DFT results

Calculations on a neutral O vacancy (site 2 of 8) in Mg7ZnO8 [Cm] (32-atom cell, from the pure elements) with vdW-DF-cx (remark: doubtful: it includes the strain energy of another functional's geometry) yield an energy of formation of 5.59 eV.
With HISS, we obtain for HfIrCoAl [I-4m2] a computed band-gap energy of 0.00 eV.